DFT results

RPBE-D3//r2SCAN+rVV10 gives butane adsorbed on α-cristobalite SiO2(101) with 4.9 single silanols per nm² (coverage 0.61 per nm², intact) (remark: the same calculation in r2SCAN+rVV10 missed its lab check) an adsorption energy (negative if bound) of -0.34 eV. rev-vdW-DF2 predicts that CH3 adsorbed on Al-terminated θ-CuAl2(001) precovered with 6.8 CH3 per nm² (1.46 nm² cell) (remark: this method missed its lab check on clean surfaces; the surface itself rearranges) has an adsorption energy (negative if bound) of -1.77 eV and a change in adsorption energy from the clean surface (positive if weaker) of 0.50 eV. rev-vdW-DF2 gives CO2/Cu(111) (remark: this method missed its lab check) an adsorption energy (negative if bound) of -0.14 eV and a formation energy (against H2O(g), CH4(g) and H2(g)) of 1.84 eV. HSE06-D3//r2SCAN+rVV10 gives SiHCl3 on fluorinated α-Al2O3(0001) with 15.3 bridging F/nm² (coverage 0.73 per nm², intact) (remark: not checked against measurements) an adsorption energy (negative if bound) of -0.43 eV.